Calculated properties

Hg2STe (space group P3m1) was studied in PET-MAD-S 1.6 (machine-learned potential), where its volume equals 30.7 Å³ per atom.

SnHf₃O₈ (space group P-43m) was studied in r2SCAN (remark: without LO-TO splitting), where its highest zone-center phonon frequency equals 740 cm⁻¹.